Computed values

Compound	Space group	Method	Result
orthorhombic chromium(II) iodide (CrI2)	Pbcn, #60	r2SCAN+rVV10	theoretical energy gap 0.00 eV
antiperovskite AlSc3C	Pm-3m, #221	PBE	ΔE_f -0.60 eV atom⁻¹
CdI2-type zirconium ditelluride	-	PBE	volume 32.2 Å3/atom
tetragonal AlBeRh	P4/nmm, #129	r2SCAN	volume 12.0 Å3/atom